According to PBEsol, TiNi2Si2 [No. 139] (at 10 GPa) has an electronic density of states near the Fermi level (within about 0.2 eV) of 0.724 states/eV per atom.